BH2N(CH3)2(ads) → N(CH3)2(ads) + BH2(ads) on Mo(110) by rev-vdW-DF2 → B-N bond length in the transition state (breaking bond) 2.34 Å, imaginary frequency of the transition state (magnitude, rigid slab) 278 1/cm, net charge on the adsorbate at the saddle point (Bader partitioning) -0.89 e, ΔZPE‡ (forward) -0.13 eV